Calculated properties

rev-vdW-DF2//r2SCAN+rVV10 gives Zr(OiPr)4 adsorbed on α-cristobalite SiO2(101) with 4.9 single silanols per nm² (coverage 0.61 per nm², reacted: ZrC12H29O4 (with H from the surface, on O)) (remark: the same calculation in r2SCAN+rVV10 missed its lab check; counts from the monomer, though the vapour can be largely dimers; other products may be lower) a reactive adsorption energy from the gas (negative if exothermic) of -1.78 eV.

RPBE//rev-vdW-DF2 predicts that the reaction 3 RhCl(PF3)2(g) + 11/2 SiH3N(CH3)2(g) → Rh3Si4(s) + 6 PF3(g) + 11/2 CH3NCH2(g) + 3/2 SiCl2(g) + 11 H2(g) (remark: this method missed its lab check, putting depositions too far uphill) has an electronic reaction energy of 1.85 eV, a reaction free energy with each gas at 1 bar (200 °C) of -9.31 eV, a reaction free energy with each gas at 1 bar (300 °C) of -11.28 eV and a reaction free energy with each gas at 1 bar (400 °C) of -13.25 eV.